GaPTeS3 in P1
functional: r²SCAN+rVV10
electrons per atom (filled shells, Te 5p): 4.1
band centre from the valence band top (filled shells, Te 5p): -1.94 eV
electrons per atom (filled shells, S 3p): 4.5
band centre from the valence band top (filled shells, S 3p): -3.13 eV

HfTi4S8 in R-3m
functional: DFT (r2SCAN)
electrons per atom (filled shells, Hf 5d): 2.9
electrons per atom (filled shells, Ti 3d): 2.7
band centre from the Fermi level (filled shells, Ti 3d): -3.32 eV
electrons per atom (filled shells, S 3p): 4.6
band centre from the Fermi level (filled shells, S 3p): -4.17 eV

C<sub>9</sub>H<sub>12</sub>BNO<sub>4</sub> in P2<sub>1</sub>
functional: r²SCAN+rVV10
electrons per atom (filled shells, C 2p): 2.8
band centre from the valence band top (filled shells, C 2p): -4.31 eV
electrons per atom (filled shells, H 1s): 0.6
band centre from the valence band top (filled shells, H 1s): -5.76 eV
electrons per atom (filled shells, B 2p): 1.3
band centre from the valence band top (filled shells, B 2p): -4.77 eV

Zr4Au3In in P4/mmm
functional: DFT (r2SCAN)
electrons per atom (filled shells, In 5p): 2.5
band centre from the Fermi level (filled shells, In 5p): -2.61 eV

K3Hg2CdF9 in P-3m1
functional: DFT (r2SCAN)
electrons per atom (filled shells, F 2p): 5.8
band centre from the valence band top (filled shells, F 2p): -2.81 eV

Pd<sub>2</sub>Ca<sub>13</sub> in P-1
functional: DFT (r2SCAN)
electrons per atom (filled shells, Pd 4d): 9.7
band centre from the Fermi level (filled shells, Pd 4d): -3.34 eV

HoKS<sub>2</sub> in R-3m
functional: r²SCAN+rVV10
electrons per atom (filled shells, K 3p): 6.0
band centre from the valence band top (filled shells, K 3p): -12.77 eV
electrons per atom (filled shells, Ho 5d): 1.8
electrons per atom (filled shells, S 3p): 4.9
band centre from the valence band top (filled shells, S 3p): -1.51 eV

CdSrLi<sub>2</sub>Cl<sub>6</sub> in C2/c
functional: r²SCAN+rVV10
electrons per atom (filled shells, Cd 4d): 10
band centre from the valence band top (filled shells, Cd 4d): -6.34 eV
electrons per atom (filled shells, Cl 3p): 5.8
band centre from the valence band top (filled shells, Cl 3p): -1.24 eV

Ti₂MnNiPt₂Al₂ in P4̄m2, No. 115
functional: DFT (r2SCAN)
electrons per atom (filled shells, Ti 3d): 2.9
band centre from the Fermi level (filled shells, Ti 3d): -3.00 eV
electrons per atom (filled shells, Mn 3d): 6.1
band centre from the Fermi level (filled shells, Mn 3d): -1.65 eV
electrons per atom (filled shells, Ni 3d): 8.9
band centre from the Fermi level (filled shells, Ni 3d): -2.08 eV

Pd<sub>3</sub>IrLa<sub>2</sub>Ge<sub>4</sub> in P4mm
functional: DFT (r2SCAN)
electrons per atom (filled shells, La 5d): 2.1
band centre from the Fermi level (filled shells, La 5d): -2.57 eV
electrons per atom (filled shells, La 4f): 0.2
band centre from the Fermi level (filled shells, La 4f): -1.98 eV
electrons per atom (filled shells, Ir 5d): 8.0
band centre from the Fermi level (filled shells, Ir 5d): -2.91 eV

Sc<sub>5</sub>As<sub>2</sub>Te<sub>2</sub> in Cmce
functional: DFT (r2SCAN)
electrons per atom (filled shells, Te 5s): 1.7
band centre from the Fermi level (filled shells, Te 5s): -12.72 eV
electrons per atom (filled shells, Te 5p): 4.6
band centre from the Fermi level (filled shells, Te 5p): -4.40 eV

NbHfB<sub>4</sub> in Immm
functional: DFT (r2SCAN)
electrons per atom (filled shells, Hf 5d): 3.0
band centre from the Fermi level (filled shells, Hf 5d): -4.86 eV
electrons per atom (filled shells, Nb 4d): 4.1
band centre from the Fermi level (filled shells, Nb 4d): -4.26 eV
electrons per atom (filled shells, B 2p): 2.5
band centre from the Fermi level (filled shells, B 2p): -5.88 eV

Co2NiGe2 in Pmma
functional: DFT (r2SCAN)
electrons per atom (filled shells, Ge 4p): 2.9
band centre from the Fermi level (filled shells, Ge 4p): -4.22 eV

KAuPTe3 in C2/m
functional: r²SCAN+rVV10
electrons per atom (filled shells, K 3p): 6.0
band centre from the valence band top (filled shells, K 3p): -14.27 eV
electrons per atom (filled shells, Au 5d): 9.7
band centre from the valence band top (filled shells, Au 5d): -3.57 eV
electrons per atom (filled shells, P 3p): 3.3
band centre from the valence band top (filled shells, P 3p): -5.59 eV

Hf2V4Ga3N3 in C2/c
functional: DFT (r2SCAN)
electrons per atom (filled shells, Hf 5d): 2.7
band centre from the Fermi level (filled shells, Hf 5d): -3.43 eV
electrons per atom (filled shells, V 3d): 3.8
band centre from the Fermi level (filled shells, V 3d): -2.30 eV
electrons per atom (filled shells, Ga 4s): 1.0
band centre from the Fermi level (filled shells, Ga 4s): -7.24 eV

Ba3MnTi2O9 in P-3m1
functional: r²SCAN+U
electrons per atom (filled shells, O 2p): 5.1
band centre from the valence band top (filled shells, O 2p): -2.03 eV